Simulation summary

At the PBEsol level, nitrogen incorporated on the oxygen sublattice (next to 1 Ti) in Sr3Ti2O6 (I4/mmm) (N doping level: 3.33%) shows a density of states N(E) averaged over approximately E_F ± 0.4 eV of 0.357 states/eV per atom.
At the HSE06+D3(BJ) level, antimony incorporated on the selenium sublattice (site 3 of 3) in TaW3S5Se3 (P1) (1 out of 6) (remark: doubtful: the cell isn't fully relaxed) shows a density of states N(E) averaged over approximately E_F ± 0.4 eV of 0.304 states/eV per atom.
According to HSE06, a neutral Ge vacancy in Yb4Os7Ge6 (Im-3m) (34-atom cell) has a density of states N(E) averaged over approximately E_F ± 0.4 eV of 0.606 states/eV per atom.
According to r²SCAN, cadmium incorporated on the iron sublattice in L12 Fe3Ge (1 out of 24) has a density of states N(E) averaged over approximately E_F ± 0.4 eV of 0.538 states/eV per atom, a spin polarisation in the vicinity of the Fermi level of -6.16 %, a total magnetic moment per cell of 57.54 μB and a largest local magnetic moment (spin contribution) of 2.627 μB.
According to HSE06, carbon incorporated on the boron sublattice in Fe5B2Si (I4/mcm) (1 out of 8) (remark: doubtful: the cell isn't fully relaxed) has a density of states N(E) averaged over approximately E_F ± 0.4 eV of 0.285 states/eV per atom, a spin polarisation in the vicinity of the Fermi level of -30.16 %, a total magnetic moment per cell of 53.84 μB and a largest local magnetic moment (spin contribution) of 2.983 μB.
At the PBEsol level, a neutral Zr vacancy in Sr2ZrAlO6 (Fm-3m) (40-atom cell) shows a density of states N(E) averaged over approximately E_F ± 0.4 eV of 0.818 states/eV per atom.
At the r2SCAN+rVV10 level, SnMoTe4 (P-6m2) (remark: doubtful) shows a density of states N(E) averaged over approximately E_F ± 0.4 eV of 0.373 states/eV per atom.
According to HISS, FeCo11Ni3Cu3 (P31m) (middle pair) (remark: doubtful: the run may have ended in a false, metastable or unconverged electronic or spin state) has a density of states N(E) averaged over approximately E_F ± 0.4 eV of 0.264 states/eV per atom, a spin polarisation in the vicinity of the Fermi level of -24.02 %, a total magnetic moment per cell of 53.69 μB and a largest local magnetic moment (spin contribution) of 3.390 μB.